DFT results

triclinic In2CrF6 (space group P-1, #2) / r2SCAN+U and HSE06 / electronic contribution to the dielectric constant: 3.02 / ionic permittivity: 6.96 / RI: 1.74 / birefringence δ: 0.198 / sub-bandgap reflectance: 0.072 / electronic contribution to the polarizability: 12.1 Å³ per formula unit
SrAsO3 (space group P1) / r²SCAN / electronic contribution to the dielectric constant: 2.99 / ionic permittivity: 5.42 / RI: 1.73 / birefringence δ: 0.052 / sub-bandgap reflectance: 0.071 / electronic contribution to the polarizability: 8.00 Å³ per formula unit
CoAs2O6 (space group P-31m) / PBEsol+U / electronic contribution to the dielectric constant: 4.51 / ionic permittivity: 7.01 / RI: 2.12 / birefringence δ: 0.144 / sub-bandgap reflectance: 0.129 / electronic contribution to the polarizability: 11.5 Å³ per formula unit
Cs2Hg3Se4 (space group Ibam) / r2SCAN and r2SCAN+rVV10 / electronic contribution to the dielectric constant: 5.64 / ionic permittivity: 16.4 / RI: 2.38 / birefringence δ: 0.252 / sub-bandgap reflectance: 0.166 / electronic contribution to the polarizability: 41.9 Å³ per formula unit
tetragonal La2MgO2Se2 (space group P-4m2, #115) / r²SCAN / electronic contribution to the dielectric constant: 5.19 / ionic permittivity: 10.8 / RI: 2.28 / birefringence δ: 0.078 / sub-bandgap reflectance: 0.152 / electronic contribution to the polarizability: 21.3 Å³ per formula unit
double perovskite cesium sodium lanthanum chloride / HSE06 / electronic contribution to the dielectric constant: 2.61 / RI: 1.62 / birefringence δ: 0.000 / sub-bandgap reflectance: 0.055 / electronic contribution to the polarizability: 27.0 Å³ per formula unit
rhombohedral HfZr3Se8 (space group R-3m, #166) / r2SCAN and r2SCAN+rVV10 / electronic contribution to the dielectric constant: 9.83 / ionic permittivity: 28.1 / RI: 3.14 / birefringence δ: 1.134 / sub-bandgap reflectance: 0.267 / electronic contribution to the polarizability: 56.1 Å³ per formula unit
Li2TaO3 (space group C2/m) / r²SCAN / electronic contribution to the dielectric constant: 4.92 / ionic permittivity: 16.1 / RI: 2.22 / birefringence δ: 0.710 / sub-bandgap reflectance: 0.143 / electronic contribution to the polarizability: 7.75 Å³ per formula unit
monoclinic TeSe2 (space group C2/m, #12) / HSE06 / electronic contribution to the dielectric constant: 11.5 / RI: 3.39 / birefringence δ: 1.767 / sub-bandgap reflectance: 0.296 / electronic contribution to the polarizability: 17.9 Å³ per formula unit
rhombohedral TlTbSe2 (space group R-3m, #166) / r2SCAN and r2SCAN+rVV10 / electronic contribution to the dielectric constant: 7.48 / ionic permittivity: 13.5 / RI: 2.73 / birefringence δ: 0.114 / sub-bandgap reflectance: 0.216 / electronic contribution to the polarizability: 18.7 Å³ per formula unit
monoclinic Cu2Ga2TeS3 (space group C2, #5) / r²SCAN / electronic contribution to the dielectric constant: 8.56 / ionic permittivity: 2.51 / RI: 2.93 / birefringence δ: 0.026 / sub-bandgap reflectance: 0.241 / electronic contribution to the polarizability: 28.1 Å³ per formula unit
triclinic Hg2Mo2O7 (space group P-1, #2) / HSE06 / electronic contribution to the dielectric constant: 4.97 / RI: 2.23 / birefringence δ: 0.461 / sub-bandgap reflectance: 0.145 / electronic contribution to the polarizability: 22.6 Å³ per formula unit
triclinic SrAg2SnSeS3 (space group P1, #1) / r2SCAN and r2SCAN+rVV10 / electronic contribution to the dielectric constant: 6.71 / ionic permittivity: 7.31 / RI: 2.59 / birefringence δ: 0.320 / sub-bandgap reflectance: 0.196 / electronic contribution to the polarizability: 30.3 Å³ per formula unit
Ba3TmRu2O9 (space group P63/mmc) / r2SCAN and HSE06 / electronic contribution to the dielectric constant: 5.64 / ionic permittivity: 17.6 / RI: 2.37 / birefringence δ: 0.532 / sub-bandgap reflectance: 0.166 / electronic contribution to the polarizability: 31.2 Å³ per formula unit
triclinic U3O8(OH)2 (space group P-1, #2) / r²SCAN / electronic contribution to the dielectric constant: 4.05 / ionic permittivity: 7.76 / RI: 2.01 / birefringence δ: 0.204 / sub-bandgap reflectance: 0.113 / electronic contribution to the polarizability: 26.0 Å³ per formula unit
monoclinic NiFeSe4 (space group P21/c, #14) / HSE06 / electronic contribution to the dielectric constant: 11.6 / RI: 3.41 / birefringence δ: 0.015 / sub-bandgap reflectance: 0.299 / electronic contribution to the polarizability: 19.2 Å³ per formula unit